DFT results

DFT (r2SCAN) run on Ti₃B₂ in #127 finished: density = 4.674 g/cm³, mean distance to the nearest neighbour = 2.163 Å, lattice constant a = 6.042 Å, lattice constant c = 3.216 Å, mean distance from the Ti site to its first shell of neighbours = 2.532 Å
DFT (r2SCAN) run on magnesium metastannate in #12 finished: density = 5.380 g/cm³, mean distance to the nearest neighbour = 2.001 Å, lattice constant a = 11.44 Å, lattice constant b = 3.174 Å, lattice constant c = 6.815 Å, β of the conventional cell = 107.5 °
DFT (r2SCAN) run on potassium sulfhydrate in #87 finished: density = 1.949 g/cm³, mean distance to the nearest neighbour = 1.897 Å, lattice constant a = 7.650 Å, lattice constant c = 8.406 Å, mean distance from the K site to its 4 nearest neighbours = 2.974 Å [observed: KHS (rhombohedral, R-3m): density = 1.69 g/cm³ (directly measured, not from X-rays)]
DFT (r2SCAN) run on RuCuIn in #129 finished: density = 10.26 g/cm³, mean distance to the nearest neighbour = 2.608 Å, lattice constant a = 2.950 Å, lattice constant c = 10.39 Å, mean distance from the In site to its 14 nearest neighbours = 2.924 Å
hybrid DFT (HSE06) run on CdZnTe₂ in #8 finished: density = 5.612 g/cm³, mean distance to the nearest neighbour = 2.707 Å, lattice constant a = 14.87 Å, lattice constant b = 4.480 Å, lattice constant c = 7.805 Å, β of the conventional cell = 99.81 °
DFT (r2SCAN) run on Ti₄AlSnC₂ in #187 finished: density = 5.217 g/cm³, mean distance to the nearest neighbour = 2.319 Å, lattice constant a = 3.110 Å, lattice constant c = 13.72 Å, mean distance from the Ti site to its 3 nearest neighbours = 2.121 Å
DFT (r2SCAN) run on Ti₃Mo₂Pt in #123 finished: density = 9.383 g/cm³, mean distance to the nearest neighbour = 2.716 Å, lattice constant a = 3.176 Å, lattice constant c = 9.311 Å, mean distance from the Pt site to its 14 nearest neighbours = 2.918 Å
DFT (r2SCAN) run on WAl in #194 finished: density = 11.35 g/cm³, mean distance to the nearest neighbour = 2.757 Å, lattice constant a = 2.832 Å, lattice constant c = 8.879 Å, mean distance from the W site to its 12 nearest neighbours = 2.795 Å
DFT (r2SCAN) run on As₄O₇ in #2 finished: density = 4.608 g/cm³, mean distance to the nearest neighbour = 1.797 Å, lattice constant c = 7.003 Å, mean distance from the As site to its first shell of neighbours = 2.103 Å
hybrid DFT (HSE06) run on Sr₄CaCdO₆ in #12 finished: density = 5.257 g/cm³, mean distance to the nearest neighbour = 2.484 Å, lattice constant a = 18.35 Å, lattice constant b = 3.553 Å, lattice constant c = 6.154 Å, β of the conventional cell = 109.4 °
DFT (PBEsol) run on ZrAlC₂ in #123 finished: density = 5.138 g/cm³, mean distance to the nearest neighbour = 2.212 Å, lattice constant a = 3.223 Å, lattice constant c = 4.424 Å, mean distance from the Zr site to its 6 nearest neighbours = 2.257 Å
DFT (r2SCAN) run on SrCuSi in #129 finished: density = 4.583 g/cm³, mean distance to the nearest neighbour = 2.684 Å, lattice constant a = 4.291 Å, lattice constant c = 7.053 Å, mean distance from the Cu site to its 4 nearest neighbours = 2.466 Å